DFT results

## trigonal Mo2Al (space group P-3m1, #164), (10-11) slab, 8.8 Å slab
HSE12s results
remark: doubtful: it includes the strain energy of another functional's geometry
surface energy: 2.73 J/m2